Compound	Case	Theory	Remark	Result
Ga<sub>2</sub>O<sub>3</sub> (amorphous)	Ga atom (bonded to 4 O; 3.01 Å from the defect) at interstitial H (charge +1; as a hydroxyl; nearest metals Ga at 2.3 Å, Ga at 2.4 Å, Ga at 2.7 Å, Ga at 2.7 Å and Ga at 3.0 Å)	LAK on r²SCAN geometries	such values missed their lab check; a learned potential made the glass	C_Q(⁷¹Ga) 12.1 MHz
Ga-Zn-O in the amorphous phase (Ga:Zn at. ratio 5:1)	Ga atom (bonded to 4 O; 2.49 Å from the defect) at interstitial H (charge +1; as a hydroxyl; nearest metals Ga at 2.4 Å, Ga at 2.5 Å, Ga at 2.9 Å, Ga at 3.1 Å and Zn at 3.3 Å)	LAK on r²SCAN geometries	such values missed their lab check; a learned potential made the glass	C_Q(⁷¹Ga) -20.9 MHz
In-Ga-O in the amorphous phase (In:Ga at. ratio 1:5)	Ga atom (bonded to 4 O at 1.82 to 1.92 Å), defect-free, melt-quenched sample 4	HSE06 on r²SCAN geometries	such values missed their lab check; a learned potential made the glass	C_Q(⁷¹Ga) 25.5 MHz
In-Ga-O in the amorphous phase (In:Ga at. ratio 1:2)	Ga atom (bonded to 5 O; 3.78 Å from the defect) at interstitial H (charge -1; as H on metal; nearest metals Ga at 1.6 Å, In at 2.5 Å, Ga at 2.7 Å, Ga at 2.8 Å and In at 3.5 Å)	r²SCAN	such values missed their lab check; a learned potential made the glass; usually not the lowest form at this charge; includes a lasting rearrangement of the glass	C_Q(⁷¹Ga) 13.0 MHz; quadrupolar asymmetry parameter η<sub>Q</sub> 0.69
Ga-Zn-O in the amorphous phase (Ga:Zn at. ratio 2:1)	Ga atom (bonded to 4 O at 1.81 to 1.87 Å) (the highest in coupling of 3 such), defect-free, melt-quenched sample 3	r²SCAN	such values missed their lab check; a learned potential made the glass	C_Q(⁷¹Ga) 20.9 MHz; quadrupolar asymmetry parameter η<sub>Q</sub> 0.54
amorphous phase of In-Ga-Zn-O with 1:4:1 cation stoichiometry	Ga atom (bonded to 4 O; 3.72 Å from the defect) at an O vacancy holding one H (charge -1; as H on metal; the missing O was bonded to 1 In, 2 Ga and 1 Zn; nearest metals Ga at 1.7 Å, Zn at 2.1 Å, In at 2.3 Å, Ga at 2.6 Å and Ga at 3.4 Å)	HSE06 on r²SCAN geometries	such values missed their lab check; a learned potential made the glass; metals trap two of the electrons, and in HSE06 such forms are almost never as stable as charge +1; includes a lasting rearrangement of the glass	C_Q(⁷¹Ga) -19.4 MHz
amorphous phase of In-Ga-Zn-O with 1:3:6 cation stoichiometry	Ga atom (bonded to 4 O; 2.44 Å from the defect) at interstitial H (charge +1; as a hydroxyl; nearest metals Ga at 2.4 Å, Ga at 2.5 Å, Zn at 2.8 Å, In at 3.4 Å and Zn at 3.5 Å)	HSE06 on r²SCAN geometries	such values missed their lab check; a learned potential made the glass	C_Q(⁷¹Ga) 21.3 MHz
Ga-Zn-O in the amorphous phase (Ga:Zn at. ratio 1:1)	Ga atom (bonded to 4 O; 3.49 Å from the defect) at an O vacancy (charge +2; the missing O was bonded to 2 Ga and 1 Zn; nearest metals Ga at 2.0 Å, Ga at 2.1 Å, Zn at 2.5 Å, Ga at 3.3 Å and Ga at 3.4 Å)	LAK on r²SCAN geometries	such values missed their lab check; a learned potential made the glass	C_Q(⁷¹Ga) 11.2 MHz